DFT results

When Sc-site Si at the [001] symmetric tilt Σ5 (310) boundary in the L1₂ intermetallic Al3Sc (Γ = 1/1.06 atoms/nm²) is calculated with r²SCAN (remark: not checked against measurements), the minimum segregation energy over all sites, relative to a substitutional site in bulk Al3Sc (negative if bound) is -1.41 eV.